* Sn4In4Cd (space group Cm): LDA calculated energy gap 0.00 eV
* Rh4NiPt3Ge4 (space group P-43m): optB86b-vdW volume 15.8 Å³ per atom
* PdTa2 (space group Fmmm): PBEsol softest optical mode frequency at q = 0 (negative if unstable) 87.06 1/cm
* ZnBa2AsSb (space group Cmc21): PET-OMat-S (machine-learned potential) Debye temperature from elastic constants 186.3 K
* Ti2WHfO8 (space group Cmmm): PBEsol+U density of states within about 0.4 eV of the Fermi energy 0.469 states/eV per atom
* IrRhZn4Si2 (space group P-6m2): r2SCAN unit-cell parameter a 4.039 angstrom, unit-cell edge length c 8.242 angstrom, D_calc 8.741 g/cm^3, ⟨dNN⟩ 2.479 angstrom, minimum distance between any two atoms 2.332 angstrom
* Ca6Zn5Ga (space group Cmmm), (010) surface, 15.3 Å film: PBEsol density of states within about 0.2 eV of the Fermi energy 0.720 states/eV per atom
* Sn2PbCaTe2S2 (space group Imma): MACE-MPA-0 (machine-learned potential) (remark: doubtful: the cell and its end members may not have kept one structure) ΔE_mix vs. Imma CaPbSn2Te4 and Imma CaPbSn2S4 75.65 meV atom⁻¹